{"formula": "AlB2-type ytterbium diboride", "xc": "r2SCAN meta-GGA", "density of states at the Fermi energy including spin-orbit interaction [per eV per atom]": 2.02}
{"formula": "monoclinic Ni3Ta", "xc": "r2SCAN meta-GGA", "density of states at the Fermi energy including spin-orbit interaction [per eV per atom]": 0.42, "cohesive energy per atom with spin-orbit coupling (SOC) [eV per atom]": 5.65}